Crystal	Case	Functional	Remark	Core-level Rh 3d5/2 binding energy (from the Fermi level, calibrated to one measured line) [eV]	Core-level Rh 3d5/2 binding-energy shift (relative to the substrate's own line) [eV]
bare (111)-oriented rhodium surface	surface Rh atom (bonded to 9 Rh, and to N of the adsorbate; 0.1 Å above the adsorbate-free surface's top heavy atom; one of 3 alike) beside the adsorbed product of the step N2H4 → NHNH2* + H* (N2H4 dissociates at a bond to H), coverage = 1.01/nm2	PBEsol ΔSCF on r²SCAN+rVV10 geometries	the product may have lower forms	307.12	-0.10